First-principles data

β-sodium gallate was studied in ensemble Monte Carlo (on r2SCAN's valleys corrected by HSE06) (remark: still rising where the simulation ends), where its maximum electron drift velocity equals 2.25 10⁷ cm/s.
Within ensemble Monte Carlo (on r2SCAN's valleys corrected by HSE06), LuAuO2 [#166] is found to have a maximum electron drift velocity of 0.37 10⁷ cm/s, an applied field needed to bring electrons to 90% of their highest drift velocity of 1500 kV/cm, a Monte Carlo electron mobility along the field of 5 cm² V⁻¹ s⁻¹, an electron ⟨E⟩ at 300 kV/cm of 0.049 eV and a transient electron drift velocity averaged over the initial 50 nm at 300 kV/cm of 0.12 10⁷ cm/s.
LiBeAs [#129] (bands: hse06, direction: fastest, kelvin: 300, field: 100, length: 50, screening: 0.0133) was studied in ensemble Monte Carlo (on r2SCAN's valleys corrected by HSE06, with an input set by hand) (remark: with an input chosen by hand), where its maximum electron drift velocity equals 1.39 10⁷ cm/s, its applied field needed to bring electrons to 90% of their highest drift velocity equals 20 kV/cm, its electron drift velocity reduction from E_peak to 2E_peak equals 19 %, its electron drift velocity at 100 kV/cm equals 0.95 10⁷ cm/s, its electron ⟨E⟩ at 100 kV/cm equals 0.318 eV and its transient electron drift velocity averaged over the initial 50 nm at 100 kV/cm equals 1.83 10⁷ cm/s.
Within ensemble Monte Carlo (on r2SCAN's valleys corrected by HSE06, with an input set by hand), MgCd2Te3 [Cc] (bands: hse06, direction: fastest, kelvin: 300, field: 100, length: 50, height: 0.42) (remark: with an input chosen by hand) is found to have a maximum electron drift velocity of 1.20 10⁷ cm/s, an applied field needed to bring electrons to 90% of their highest drift velocity of 15 kV/cm, a field E_peak of maximum electron drift velocity of 20 kV/cm, an electron drift velocity reduction from E_peak to 2E_peak of 33 %, an electron drift velocity at 100 kV/cm of 0.57 10⁷ cm/s and an electron ⟨E⟩ at 100 kV/cm of 0.555 eV.